{"formula": "Al_Si substitutional defect at the (111) twin boundary of MnP-type NiSi", "case": "0.88 solute atoms per nm²", "xc": "r2SCAN", "remark": "the solute's site lies off the boundary plane", "d_min(Al-Ni) [Å]": 2.38, "d_min(Al-Si) [Å]": 2.64, "change in grain boundary normal expansion with respect to the clean boundary [Å]": 0.01}